DFT results

When orthorhombic Cs2Ni2PdS4 in Fmmm, #69 is calculated with r2SCAN+rVV10, the electron effective mass along b is 0.59 mₑ, the me* along a is 2.7 mₑ and the electron effective mass along c is 2.7 mₑ.